Computed values

Compound & Symmetry & Case & Functional & Magnetic moment of Sb (at the transition state) [μB] & Relaxation volume (at the transition state) [Å³] & Shortest Sb-Al distance (at the transition state) [Å] & Shortest Sb-Ti distance (at the transition state) [Å] \\
\hline
Ti₂AlC (titanium aluminum carbide) & P6₃/mmc & antimony interstitial migration & DFT-r2SCAN & 0 & 17.9 & 2.55 & 2.80 \\